Simulation summary

RbZnP [P-6m2], phosphorus-site selenium, substitution level 1/12
functional: r2SCAN meta-GGA
remark: doubtful
substitution energy E_sub: -0.27 eV

Hf2Ni9Al [P4/mmm], nickel-site gold (site 3 of 4), substitution level 1/36
functional: PET-OMat-S (machine-learned potential)
substitution energy E_sub: 0.52 eV

Pb4Sn3S4Se3 [Cm], sulfur-site chlorine (site 3 of 4), substitution level 1/12
functional: HSE06 hybrid DFT
remark: doubtful: it includes the strain energy of another functional's geometry
substitution energy E_sub: -0.30 eV

orthorhombic ZnSiN2, silicon-site indium, substitution level 1/8
functional: HSE06 hybrid DFT
remark: doubtful: the cell isn't fully relaxed
substitution energy E_sub: 6.61 eV

AgGa2Se4 [I-4], Ge substituting for Ga (site 1 of 2), 1 in 10
functional: DFT-LDA
remark: doubtful: it includes the strain energy of another functional's geometry
substitution energy E_sub: 0.19 eV

WMoS2Te2 [R3m], molybdenum-site antimony, substitution level 1/4
functional: rVV10
substitution energy E_sub: 3.50 eV

Ga5AlAs5Sb [Cm], antimony-site bismuth, substitution level 1/4
functional: HSE06 hybrid DFT
remark: doubtful: it includes the strain energy of another functional's geometry
substitution energy E_sub: 0.61 eV

Sc3ZnAl2 [P4/mmm], zinc-site lithium, substitution level 1/4
functional: AM05
remark: doubtful: it includes the strain energy of another functional's geometry
substitution energy E_sub: 0.87 eV